First-principles data

formula & space group & system & functional & remark & result \\
\hline
Sc3Y2GaN6 & P3m1 & - & PBEsol & doubtful: two programs disagree under PBEsol & lowest optical phonon at the zone centre (negative if imaginary) -77.55 cm⁻¹ \\
WC-type molybdenum mononitride & P-6m2, no. 187 & [11-20]–[0001] shear strain: +2.4% & r²SCAN & - & lowest optical phonon at the zone centre (negative if imaginary) 468.3 cm⁻¹ \\
trigonal SnK2H6 & P-3m1, no. 164 & - & LDA & - & lowest optical phonon at the zone centre (negative if imaginary) 116.7 cm⁻¹ \\
tetragonal AlHg2CuSe4 & I-42m, no. 121 & - & PBEsol & - & lowest optical phonon at the zone centre (negative if imaginary) 34.61 cm⁻¹ \\
rhombohedral PbGa2Br6 & R3, no. 146 & - & LDA & - & lowest optical phonon at the zone centre (negative if imaginary) 32.01 cm⁻¹ \\
hexagonal Zn3Rh2La & P6/mmm, no. 191 & - & HSE06 & - & lowest optical phonon at the zone centre (negative if imaginary) 88.46 cm⁻¹ \\
HfV3Al2C2 & P3m1 & - & PBEsol & - & lowest optical phonon at the zone centre (negative if imaginary) 86.08 cm⁻¹; resistivity from phonons at 300 K (in the basal plane) 22.95 μΩ cm; resistivity from phonons at 300 K (along c) 50.72 μΩ cm; electron-phonon coupling constant λ 0.266; electrons' mean free path at 300 K 6.270 nm \\
cubic BiAgSrBa & F-43m, no. 216 & - & AM05 & - & lowest optical phonon at the zone centre (negative if imaginary) 52.11 cm⁻¹ \\
trigonal CrHfSi2C4 & P3m1, no. 156 & - & HSE06 & - & lowest optical phonon at the zone centre (negative if imaginary) 53.63 cm⁻¹ \\
cubic SnCoMn2 & F-43m, no. 216 & (111) biaxial strain, ε_∥ = +2%, ε_⊥ = 0 & MACE-MPA-0 (machine-learned potential) & - & lowest optical phonon at the zone centre (negative if imaginary) 134.4 cm⁻¹ \\
hexagonal PdPtLa2P2 & P-6m2, no. 187 & - & HSE06 & - & lowest optical phonon at the zone centre (negative if imaginary) 71.20 cm⁻¹ \\
Y2Co4AlGa3 & Amm2 & - & PBEsol & - & lowest optical phonon at the zone centre (negative if imaginary) 70.48 cm⁻¹ \\
TiNb3 & P4/nmm & - & PET-MAD-S 1.6 (machine-learned potential) & - & lowest optical phonon at the zone centre (negative if imaginary) 37.79 cm⁻¹ \\
tetragonal Ga3B4P7 & I-4m2, no. 119 & - & PBEsol & - & lowest optical phonon at the zone centre (negative if imaginary) 80.63 cm⁻¹ \\
PtSe2 & R-3m & at 2 GPa & HSE06+D3(BJ) & - & lowest optical phonon at the zone centre (negative if imaginary) 194.0 cm⁻¹ \\
cubic HgK2Te & Fm-3m, no. 225 & - & r²SCAN & - & lowest optical phonon at the zone centre (negative if imaginary) 40.53 cm⁻¹ \\
Sr3SnSe4 & Cmmm & - & PET-OMAD-S (machine-learned potential) & - & lowest optical phonon at the zone centre (negative if imaginary) 48.63 cm⁻¹ \\
tetragonal PbTa2 & I4/mmm, no. 139 & biaxially strained by -3.6% in the (110) plane & r²SCAN & - & lowest optical phonon at the zone centre (negative if imaginary) 114.9 cm⁻¹ \\
rhombohedral ordered ZnS0.5Te0.5 & R3m, no. 160 & - & PBEsol & - & lowest optical phonon at the zone centre (negative if imaginary) 35.04 cm⁻¹ \\
tetragonal ordered In0.2Al0.8Sb & I-4m2, no. 119 & - & r²SCAN & - & lowest optical phonon at the zone centre (negative if imaginary) 43.08 cm⁻¹; mean electronic relative permittivity 10.92; long-wavelength refractive index (mean over directions) 3.304 \\
monoclinic HfCaK2S4 & P2/m, no. 10 & - & HSE06 & - & lowest optical phonon at the zone centre (negative if imaginary) 66.29 cm⁻¹ \\
tetragonal AuNi5 & P4/mmm, no. 123 & - & PET-OMat-S (machine-learned potential) & - & lowest optical phonon at the zone centre (negative if imaginary) 74.76 cm⁻¹ \\
rhombohedral Au3Ca2Si & R-3m, no. 166 & - & HISS & - & lowest optical phonon at the zone centre (negative if imaginary) 30.37 cm⁻¹ \\
Na2CoO2 & R-3m & - & SevenNet-0 (machine-learned potential) & - & lowest optical phonon at the zone centre (negative if imaginary) 104.5 cm⁻¹ \\